First-principles data

formula	case	functional	remark	relative energy of the Co interstitial or interstitialcy, referenced to the most stable Co state there [eV]
Co diffusion along the coincidence interface of Cu(001) with TiN(001)	matched at 13:9 surface cells, rotated by 33.7°, TiN strained by 1.5% and 1.5%	DFT-PBEsol	the same calculation in r2SCAN missed its lab check; an idealized interface; may depend on the cell's width	0.39